Computed values

| Formula | Space group | Case | Theory | Remark | Result |
|---|---|---|---|---|---|
| MgO | Fm-3m | point defect S_O, neutral, 1e20 defects/cm³ | PBEsol (partly with r2SCAN force constants) + T-matrix and Boltzmann transport | the same calculation in r2SCAN missed its lab check | κ_L (300 K, defect mass perturbation only) 51.3 W m-1 K-1; LTC at 300 K with the defect modelled solely by changes in interatomic force constants 42.1 W m-1 K-1 |
| AlSb | F-43m | O on Sb's site, charge -1, O relaxed off the site, no free-carrier scattering, 1e20 defects/cm³ | PBEsol (partly with r2SCAN force constants) + T-matrix and Boltzmann transport | the same calculation in r2SCAN missed its lab check on dopants that give free carriers; the defect's scattering is probably a little low | LTC at 300 K with the defect modelled solely by changes in interatomic force constants 11.3 W m-1 K-1 |
| ZnInGaO4 | R3m | point defect Ta_Ga, ordered model, charge +2, no free-carrier scattering, 1e20 defects/cm³, averaged over directions | HSE06 (partly with r2SCAN force constants) + T-matrix and Boltzmann transport | the same calculation in r2SCAN missed its lab check on dopants that give free carriers; the defect's scattering is probably a little low; the real, disordered material conducts heat much less well | lattice thermal conductivity at 300 K with a boundary scattering length of 20 nm 5.00 W m-1 K-1; lattice thermal conductivity at 300 K with a boundary scattering length of 100 nm 8.49 W m-1 K-1; lattice thermal conductivity at 300 K with a boundary scattering length of 1000 nm 14.1 W m-1 K-1 |
| zinc blende AlAs | F-43m | point defect S_As, charge +1, no free-carrier scattering, 1e20 defects/cm³ | PBEsol (partly with r2SCAN force constants) + T-matrix and Boltzmann transport | the same calculation in r2SCAN missed its lab check on dopants that give free carriers; the defect's scattering is probably a little low | LTC at 300 K with the defect modelled solely by changes in interatomic force constants 61.7 W m-1 K-1 |
| zinc-blende InP | F-43m | Au on In's site, charge -2, no free-carrier scattering, 1e20 defects/cm³ | PBEsol (partly with r2SCAN force constants) + T-matrix and Boltzmann transport | the same calculation in r2SCAN missed its lab check on dopants that give free carriers | κ_L (300 K, defect mass perturbation only) 26.2 W m-1 K-1 |
| zinc blende InAs | - | point defect Si_i, charge +2, no free-carrier scattering, 1e20 defects/cm³ | PBEsol (partly with r2SCAN force constants) + T-matrix and Boltzmann transport | the same calculation in r2SCAN missed its lab check on dopants that give free carriers; the defect's scattering is probably a little low; the host's gap nearly or wholly closes in this functional | lattice thermal conductivity at 300 K with a boundary scattering length of 20 nm 2.34 W m-1 K-1; lattice thermal conductivity at 300 K with a boundary scattering length of 100 nm 4.44 W m-1 K-1; lattice thermal conductivity at 300 K with a boundary scattering length of 1000 nm 8.60 W m-1 K-1 |
| zinc blende GaP | F-43m | point defect Si_i, charge +2, no free-carrier scattering, 1e20 defects/cm³ | PBEsol (partly with r2SCAN force constants) + T-matrix and Boltzmann transport | the same calculation in r2SCAN missed its lab check on dopants that give free carriers; the defect's scattering is probably a little low; from a small supercell, whose images affect the defect strongly | phonon thermal conductivity at 300 K including only the defect's force-constant perturbation and not its mass 53.9 W m-1 K-1 |
| alpha-GaN | - | point defect Cd_Ga, charge -1, no free-carrier scattering, 1e20 defects/cm³, averaged over directions | r2SCAN + T-matrix and Boltzmann transport | this method missed its lab check on dopants that give free carriers; the defect's scattering is probably a little low | LTC at 300 K with the defect modelled solely by changes in interatomic force constants 151 W m-1 K-1 |
| 3C-SiC | - | point defect In_Si, charge -1, no free-carrier scattering, 1e20 defects/cm³ | r2SCAN + T-matrix and Boltzmann transport | this method missed its lab check on dopants that give free carriers; the defect's scattering is probably a little low; may not be converged in the phonon mesh | LTC at 300 K with the defect modelled solely by changes in interatomic force constants 357 W m-1 K-1 |
| 2H-AlN | - | point defect Sr_Al, charge -1, no free-carrier scattering, 1e20 defects/cm³, averaged over directions | HSE06 (partly with r2SCAN force constants) + T-matrix and Boltzmann transport | the same calculation in r2SCAN missed its lab check on dopants that give free carriers; the defect's scattering is probably a little low | LTC at 300 K with the defect modelled solely by changes in interatomic force constants 142 W m-1 K-1 |
| α-Ga2O3 | R-3c | point defect Hf_Ga, charge +1, no free-carrier scattering, 1e20 defects/cm³ | HSE06 (partly with r2SCAN force constants) + T-matrix and Boltzmann transport | the same calculation in r2SCAN missed its lab check on dopants that give free carriers; the defect's scattering is probably a little low | phonon thermal conductivity normal to the c-axis at 300 K 12.3 W m-1 K-1; lattice contribution to the thermal conductivity in the c direction at 300 K 13.4 W m-1 K-1 |
| zinc-blende BP | F-43m | Cr on B's site, neutral, 3 unpaired electrons, 1e20 defects/cm³ | PBEsol (partly with r2SCAN force constants) + T-matrix and Boltzmann transport | the same calculation in r2SCAN missed its lab check; leaves out scattering by the defect's spin or reorientation; rough, as its electronic state depends on the k-points; sensitive to a small gap between the defect's levels | lattice thermal conductivity at 300 K with a boundary scattering length of 20 nm 23.8 W m-1 K-1; lattice thermal conductivity at 300 K with a boundary scattering length of 100 nm 47.2 W m-1 K-1; lattice thermal conductivity at 300 K with a boundary scattering length of 1000 nm 66.7 W m-1 K-1 |
| C | Fd-3m | point defect B_i, charge -1, no free-carrier scattering, 1e20 defects/cm³ | HSE06 (partly with r2SCAN force constants) + T-matrix and Boltzmann transport | the same calculation in r2SCAN missed its lab check on dopants that give free carriers; from a small supercell, whose images affect the defect strongly | phonon thermal conductivity at 300 K including only the defect's force-constant perturbation and not its mass 905 W m-1 K-1 |
| zinc blende Ge0.5Si0.5 | - | point defect Li_i, ordered model, charge +1, no free-carrier scattering | HSE06 (partly with r2SCAN force constants) + T-matrix and Boltzmann transport | the same calculation in r2SCAN missed its lab check on dopants that give free carriers; the real, disordered material conducts heat much less well | lattice thermal conductivity at 300 K for a defect concentration of 1 × 10¹⁷ cm⁻³ 133 W m-1 K-1; lattice component of the thermal conductivity at 300 K with 1 × 10¹⁸ defects per cm³ 132 W m-1 K-1; κ_L at 300 K with 1 × 10¹⁹ defects/cm³ 130 W m-1 K-1; lattice thermal conductivity at 300 K for a defect concentration of 1 × 10²⁰ cm⁻³ 111 W m-1 K-1; κ_L at 300 K with 1 × 10²¹ defects/cm³ 68.2 W m-1 K-1 |
| α-Al2O3 | R-3c | point defect C_Al, neutral, 1 unpaired electron, C relaxed off the site, 1e20 defects/cm³, averaged over directions | HSE06 (partly with r2SCAN force constants) + T-matrix and Boltzmann transport | the same calculation in r2SCAN missed its lab check; leaves out scattering by the defect's spin or reorientation | κ_L (300 K, defect mass perturbation only) 36.5 W m-1 K-1; LTC at 300 K with the defect modelled solely by changes in interatomic force constants 31.0 W m-1 K-1 |
| beta-Si3N4 | - | point defect P_N, 6h N site, charge +1, 1 unpaired electron, no free-carrier scattering, averaged over directions | HSE06 (partly with r2SCAN force constants) + T-matrix and Boltzmann transport | the same calculation in r2SCAN missed its lab check on dopants that give free carriers; the defect's scattering is probably a little low; leaves out scattering by the defect's spin or reorientation; this method makes the pure crystal's conductivity far too high | lattice thermal conductivity at 300 K for a defect concentration of 1 × 10¹⁷ cm⁻³ 204 W m-1 K-1; lattice component of the thermal conductivity at 300 K with 1 × 10¹⁸ defects per cm³ 197 W m-1 K-1; κ_L at 300 K with 1 × 10¹⁹ defects/cm³ 158 W m-1 K-1; lattice thermal conductivity at 300 K for a defect concentration of 1 × 10²⁰ cm⁻³ 75.8 W m-1 K-1 |